amorphous In-Ga-Zn-O (In:Ga:Zn = 1:4:1), Ga atom (bonded to 4 O; 3.86 Å from the defect) at an O vacancy (charge +2; the missing O was bonded to 2 In and 1 Ga; nearest metals In at 2.3 Å, Ga at 2.7 Å, In at 2.8 Å, Ga at 3.1 Å and Ga at 3.3 Å) / LAK on r2SCAN geometries (remark: such values missed their lab check; a learned potential made the glass) / C_Q (e²qQ/h) of ⁷¹Ga -14.0 MHz
amorphous In-Ga mixed oxide with a molar In-to-Ga ratio of 2:1, Ga atom (bonded to 5 O at 1.82 to 2.13 Å), defect-free, melt-quenched sample 8 / r2SCAN with semicore states (remark: such values missed their lab check; a learned potential made the glass) / C_Q (e²qQ/h) of ⁷¹Ga -24.6 MHz
amorphous Ga-Zn oxide (Ga:Zn = 1:1), Ga atom (bonded to 4 O; to 5 O without the defect; 2.21 Å from the defect) at an O vacancy (charge 0; the missing O was bonded to 1 Ga and 3 Zn; nearest metals Zn at 1.4 Å, Zn at 1.8 Å, Zn at 2.1 Å, Ga at 2.2 Å and Ga at 3.5 Å) / LAK on r2SCAN geometries (remark: such values missed their lab check; a learned potential made the glass) / C_Q (e²qQ/h) of ⁷¹Ga 30.6 MHz
amorphous Ga2O3, Ga atom (bonded to 4 O; to 5 O without the defect; 1.73 Å from the defect) at an O vacancy (charge 0; the missing O was bonded to 3 Ga; nearest metals Ga at 1.6 Å, Ga at 1.7 Å, Ga at 1.8 Å, Ga at 3.2 Å and Ga at 3.4 Å) / LAK on r2SCAN geometries (remark: such values missed their lab check; a learned potential made the glass) / C_Q (e²qQ/h) of ⁷¹Ga 13.1 MHz
amorphous In-Ga mixed oxide with a molar In-to-Ga ratio of 1:5, Ga atom (bonded to 4 O; 3.69 Å from the defect) at an O vacancy (charge 0; the missing O was bonded to 1 In and 2 Ga; nearest metals Ga at 1.6 Å, Ga at 2.1 Å, In at 2.2 Å, Ga at 3.0 Å and Ga at 3.3 Å) / r2SCAN (remark: such values missed their lab check; a learned potential made the glass; the sign means little, as η is near 1) / C_Q (e²qQ/h) of ⁷¹Ga 20.7 MHz / η (EFG) 0.94
amorphous Ga-Zn mixed oxide with a molar Ga-to-Zn ratio of 5:1, Ga atom (bonded to 4 O; 3.68 Å from the defect) at an O vacancy (charge 0; the missing O was bonded to 3 Ga; nearest metals Ga at 1.5 Å, Ga at 1.7 Å, Ga at 2.4 Å, Ga at 3.1 Å and Ga at 3.4 Å) / LAK on r2SCAN geometries (remark: such values missed their lab check; a learned potential made the glass) / C_Q (e²qQ/h) of ⁷¹Ga -20.1 MHz
amorphous Ga-Zn mixed oxide with a molar Ga-to-Zn ratio of 2:1, Ga atom (bonded to 4 O at 1.85 to 1.91 Å), defect-free, melt-quenched sample 7 / LAK on r2SCAN geometries (remark: such values missed their lab check; a learned potential made the glass) / C_Q (e²qQ/h) of ⁷¹Ga -13.4 MHz
amorphous In-Ga mixed oxide with a molar In-to-Ga ratio of 1:2, Ga atom (bonded to 4 O; 2.43 Å from the defect) at an O vacancy holding two H (charge +2; as one H on metal and a hydroxyl; the missing O was bonded to 3 Ga; nearest metals Ga at 2.0 Å, Ga at 2.1 Å, Ga at 2.3 Å, Ga at 2.8 Å and Ga at 3.1 Å) / LAK on r2SCAN geometries (remark: such values missed their lab check; a learned potential made the glass) / C_Q (e²qQ/h) of ⁷¹Ga -22.4 MHz
amorphous In-Ga-Zn-O (In:Ga:Zn = 2:3:1), Ga atom (bonded to 4 O at 1.83 to 1.88 Å) (the 5th highest in coupling of 5 such), defect-free, melt-quenched sample 3 / LAK on r2SCAN geometries (remark: such values missed their lab check; a learned potential made the glass) / C_Q (e²qQ/h) of ⁷¹Ga -11.3 MHz